DFT results

Crystal, Case, Functional, Remark, Result
the reaction Rh(acac)(CO)2* → Rh(CO)2* + acac* on Rh(211) precovered with 5.6 Al per nm², "1.78 nm² cell, acac: acetylacetonate", harmonic transition-state theory on rev-vdW-DF2, "this method missed its lab check on clean surfaces' barriers; it may split as it lands; the barrier may be too high, as the path starts above the reactants' lowest state; may be too fast, as any rise to the separated fragments isn't counted; further bonds break past the saddle", log10 of the forward rate constant in s⁻¹ (200 °C) -4.2; log10 of the forward rate constant in s⁻¹ (300 °C) -0.9; log10 of the forward rate constant in s⁻¹ (400 °C) 1.4
reaction Ru(C2H5)Cp(CO)2* → Ru(C2H5)Cp(CO)* + CO* on Ru(10-15) precovered with 1.8 (Cp) per nm², supercell area of 1.69 nm², harmonic transition-state theory on r2SCAN+rVV10//rev-vdW-DF2, "the same calculation in rev-vdW-DF2 missed its lab check on clean surfaces' barriers; may be too fast, as any rise to the separated fragments isn't counted", "log10 of the forward rate constant in s⁻¹ (200 °C) 12.6; log10 of the forward rate constant in s⁻¹ (300 °C) 12.6; log10 of the forward rate constant in s⁻¹ (400 °C) 12.6; log10 of the reaction probability per collision from the gas (300 °C, if the layer doesn't block it) 0.0"
the reaction Ir(CH2CHCH2)3* → Ir(CH2CHCH2)2(CH2CCH2)* + H* on Ir(111) precovered with 5.0 O per nm², 1.61 nm² cell, harmonic transition-state theory on optB88-vdW//rev-vdW-DF2, "the same calculation in rev-vdW-DF2 missed its lab check on clean surfaces' barriers; may be too fast, as any rise to the separated fragments isn't counted", log10 of the forward rate constant in s⁻¹ (200 °C) 9.3; log10 of the forward rate constant in s⁻¹ (300 °C) 10.1; log10 of the forward rate constant in s⁻¹ (400 °C) 10.6
Co(CO)₃(NO)* → Co(CO)₃* + NO* on CoSi₂(111) with Si termination and a N(CH₃)₂ precoverage of 2.7 per nm², supercell area of 1.12 nm², harmonic transition-state theory on RPBE//rev-vdW-DF2, "DFT didn't follow the whole path; may be too fast, as any rise to the separated fragments isn't counted; the reactant is unbound in this method, so this means little", log10 of the forward rate constant in s⁻¹ (200 °C) 1.7; log10 of the forward rate constant in s⁻¹ (300 °C) 3.4; log10 of the forward rate constant in s⁻¹ (400 °C) 4.5
the reaction Mo(CH2CHCH2)Cp(CO)2* → Mo(CH2CHCH2)(CO)2* + (Cp)* on Mo(321), -, harmonic transition-state theory on rev-vdW-DF2, "this method missed its lab check on barriers; an adsorbate's ring lies on the surface, and has nearly left its metal", log10 of the forward rate constant in s⁻¹ (200 °C) 8.3; log10 of the forward rate constant in s⁻¹ (300 °C) 9.2; log10 of the forward rate constant in s⁻¹ (400 °C) 9.8
CH₃N(CH₃)CHCH(a) → N(CH₃)₂(a) + C₂H₂(a) at the Al-terminated NiAl(100) surface, -, harmonic transition-state theory on RPBE//rev-vdW-DF2, -, "log10 of the forward rate constant in s⁻¹ (200 °C) 10.6; log10 of the forward rate constant in s⁻¹ (300 °C) 11.3; log10 of the forward rate constant in s⁻¹ (400 °C) 11.9; log10 of the backward rate constant in s⁻¹ (300 °C, per site at unit coverages) 4.5"
Hf(HBr)(NH₂)Br₃(ads) → Hf(NH₂)Br₃(ads) + HBr(ads) on mixed-terminated (Hf/N) HfN(100), -, harmonic transition-state theory on optB88-vdW//rev-vdW-DF2, the same calculation in rev-vdW-DF2 missed its lab check on barriers; freeing the products takes more than this barrier; a reactant or product has no intact minimum, log10 of the forward rate constant in s⁻¹ (200 °C) 10.2; log10 of the forward rate constant in s⁻¹ (300 °C) 10.6; log10 of the forward rate constant in s⁻¹ (400 °C) 10.8